An O atom (bonded to 2 In and 1 Ga; 2.64 Å from the defect) at interstitial H (charge -1; as a hydroxyl; nearest metals Ga at 2.4 Å, In at 2.6 Å, In at 2.7 Å, Ga at 2.7 Å and Ga at 2.9 Å) in a-InGaZnO₄ at a low density of 5.53 g/cm³ was studied in LAK on r2SCAN geometries (remark: such values missed their lab check; a learned potential made the glass; metals trap two of the electrons, and in HSE06 such forms are almost never as stable as charge +1), where its C_Q(¹⁷O) equals 3.55 MHz.